According to DFT (r2SCAN), ordered Hf2.5Ti2.5Sn3 [Amm2] has an average Bader volume of Hf of 18.8 Å^3, an average Bader volume of Ti of 12.6 Å^3 and an average Bader volume of Sn of 27.7 Å^3.

At the r²SCAN+U level, LaCr2AmO6 [Pmc2_1] shows a valence-band effective DOS at 300 K of 4.5e+20 cm⁻³, a ΔE to next VB (same spin) of 0.00 eV and an energy offset to the valence-band maximum of the other spin channel of 0.82 eV.

At the DFT (r2SCAN) level, Mg4PtSi2 [R-3m] (remark: metallic, and in good metals electrons carry most of the heat) shows a Pugh's ratio B/G of 1.81, a longitudinal elastic wave velocity (vl) of 5.37 km s⁻¹, a shear-wave speed cs of 3.03 km s⁻¹, an average speed of sound of 3.37 km s⁻¹, a Debye characteristic temperature of 369 K and a glass limit of κ_lat of 0.86 W/m-K.

According to DFT (r2SCAN), Y2NiAuAl4 [Amm2] has an Y 4d PDOS per atom integrated over occupied states of 2.2, a normalized first moment of the occupied Y 4d projected density of states about EF of -2.42 eV, a Ni 3d PDOS per atom integrated over occupied states of 8.9, a normalized first moment of the occupied Ni 3d projected density of states about EF of -2.20 eV, an Au 5d PDOS per atom integrated over occupied states of 9.5 and a normalized first moment of the occupied Au 5d projected density of states about EF of -6.22 eV.